First-principles data

1. orthorhombic MgZrIn (space group No. 38): r²SCAN volume 21.8 Å³/atom
2. orthorhombic TaRuB (space group No. 51): r2SCAN+rVV10 bulk modulus K 313 GPa